Calculated properties

Within PET-OMAD-S (machine-learned potential), the Li-Ca-Ru-Ga compound LiCaRuGa₃ [R3m] (+1.5% biaxial strain in (0001), no Poisson relaxation) is found to have a wavenumber of the lowest-lying optical phonon at the Brillouin zone centre (negative if imaginary) of 101.9 cm^-1.
Within PET-OMAD-S+D3(BJ) (machine-learned potential), the indium gallium aluminum arsenide In₃Ga₂Al₂As₇ [R3m] (at the lattice parameters of In₃Ga₂Al₂Sb₇) is found to have a wavenumber of the lowest-lying optical phonon at the Brillouin zone centre (negative if imaginary) of 28.59 cm^-1.
Within GGA-PBEsol, ordered Si₀.₅Ge₀.₁Sn₀.₄ [I4̄m2] (under 8 GPa) is found to have a wavenumber of the lowest-lying optical phonon at the Brillouin zone centre (negative if imaginary) of 37.98 cm^-1.
Within GGA-PBEsol, Zn₆Te₅O [Pm] is found to have a wavenumber of the lowest-lying optical phonon at the Brillouin zone centre (negative if imaginary) of -162.6 cm^-1.
Within r2SCAN meta-GGA, KRbTl2O2 [Cm] (-2.4% biaxial strain in the (010) plane) is found to have a wavenumber of the lowest-lying optical phonon at the Brillouin zone centre (negative if imaginary) of 53.56 cm^-1, a direction-averaged optical dielectric constant of 4.632 and a n_avg (long-wavelength limit, mean over directions) of 2.152.
the Pt-Rh compound Pt₅Rh [P6̄2m] was studied in GGA-PBEsol, where its wavenumber of the lowest-lying optical phonon at the Brillouin zone centre (negative if imaginary) equals 35.17 cm^-1.
Within PET-OMat-S+D3(BJ) (machine-learned potential), the yttrium vanadium sulfide YVS₄ [P1̄] (under 3 GPa) is found to have a wavenumber of the lowest-lying optical phonon at the Brillouin zone centre (negative if imaginary) of 84.79 cm^-1.
Within rVV10, the zirconium tin platinum sulfide Zr₂SnPtS₈ [P3m1] is found to have a wavenumber of the lowest-lying optical phonon at the Brillouin zone centre (negative if imaginary) of 20.15 cm^-1.
the palladium silver antimonide Pd₂AgSb [Fm3̄m] was studied in HISS, where its wavenumber of the lowest-lying optical phonon at the Brillouin zone centre (negative if imaginary) equals 112.0 cm^-1.
Within DFT-LDA, SnPbGe₂Te₆ [P312] (+0.5% isotropic strain within the (0001) plane) is found to have a wavenumber of the lowest-lying optical phonon at the Brillouin zone centre (negative if imaginary) of 11.63 cm^-1.
PdGeTe [F4̄3m] was studied in AM05, where its wavenumber of the lowest-lying optical phonon at the Brillouin zone centre (negative if imaginary) equals 113.1 cm^-1.
Within GGA-PBEsol, the indium gallium aluminum arsenide In₂Ga₂AlAs₅ [Imm2] is found to have a wavenumber of the lowest-lying optical phonon at the Brillouin zone centre (negative if imaginary) of 48.08 cm^-1.